DFT results

| Crystal | Space group | Case | Method | Result |
|---|---|---|---|---|
| tetragonal PdO | - | +3% uniaxial strain along [001], other dimensions held | OFR2 | strain energy per atom 11.16 meV/atom; axial stress under uniaxial loading (tensile positive) 9.602 GPa |
| trigonal CsGaAsH | No. 156 | - | r2SCAN+D4 | heat of formation -0.46 eV atom⁻¹ |